DFT results

* fully NH-covered TiN(111), with NH on the N sites that continue the bulk lattice, surface N atom (bonded to 3 Ti, and to Si of the adsorbate; 0.1 Å above the adsorbate-free surface's top heavy atom) beside the adsorbed product of the step N-H* + SiH2(NEt2)2 → N-SiH2(NEt2)* + HNEt2, θ = 1.08 nm⁻²: r2SCAN+rVV10 (remark: an idealized termination; the product may have lower forms) shortest N-Ti bond distance 2.06 Å, longest N–Ti bond length 2.07 Å, N–Si(ads) bond length 1.70 Å